First-principles data

L12 CrPd3 (No. 221) was studied in DFT (LDA) (remark: not the ground state), where its density of states N(E) averaged over approximately E_F ± 0.2 eV equals 1.407 states/eV per atom, its average v_F equals 2.466 10⁵ m/s, its spin polarisation near the Fermi level equals 60.51 % and its maximum local spin moment equals 2.556 μ_B.
In2SiS (R-3m) was studied in hybrid DFT (HSE06), where its density of states N(E) averaged over approximately E_F ± 0.2 eV equals 0.333 states/eV per atom and its average v_F equals 9.374 10⁵ m/s.
RuPt intermetallic (No. 59) was studied in DFT (PBEsol), where its density of states N(E) averaged over approximately E_F ± 0.2 eV equals 0.975 states/eV per atom, its average v_F equals 4.468 10⁵ m/s, its intraband plasma frequency ω_p (isotropic average) equals 6.980 eV and its direction-averaged ρλ equals 6.069 10⁻¹⁶ Ω m².
Within WC, NbCoNiAl intermetallic (No. 216) (+2% [111] uniaxial strain) is found to have a density of states N(E) averaged over approximately E_F ± 0.2 eV of 1.034 states/eV per atom, an average v_F of 2.087 10⁵ m/s, a spin polarisation near the Fermi level of -21.43 % and a maximum local spin moment of 0.478 μ_B.